[DFT-HSE06] dibismuth trisulfate (R-3): calculated E_gap = 6.0 eV